DFT results

r2SCAN+rVV10 predicts that oxygen in an interstitial position in tetragonal GaAlSb2 (P-4m2) (ordered phase of the alloy) has a Bader charge of the O atom (defect charge 0) of -1.49 e and a Bader charge of the O atom (defect charge -2) of -1.66 e.

PBE0-D3(BJ)//ωB97X-D3(BJ) predicts that an intermediate in the gas-phase exchange of ligands between Ti(CH3)2Cl2 and Al(CH3)3 to give Ti(CH3)3Cl and Al(CH3)2Cl (S = 0, new bonds formed and old bonds not yet broken) (remark: not checked against measurements) has an enthalpy at 298 K relative to the separated reactants of -33.7 kJ/mol.

PBEsol predicts that (Li, Zr)-codoped GaN in the rocksalt structure (8.33% and 16.7% of cation sites, respectively) (cell and ions relaxed to zero stress, single Ga36Zr8Li4N48 SQS cell) (remark: the same calculation in r2SCAN+rVV10 missed its lab check) has an energy relative to the wurtzite phase of 435.8 meV per formula unit.

HSE06 ΔSCF on r2SCAN+rVV10 geometries gives a Cl atom (bonded to Hf, and to Hf of the surface; accepting an H bond from N; one of 2 alike) of intact adsorbed HfCl4 on aminated m-HfO2(001) (3.8 μ-NH2 nm⁻², 3.8 μ-OH nm⁻²) (0.95 nm⁻² coverage) (remark: its lab check passed, but had no case like this; the surface is metastable, as it has a lower form) a core-level Cl 2p3/2 binding energy (from the vacuum level of the adsorbate-free surface, calibrated to one measured line) of 203.12 eV.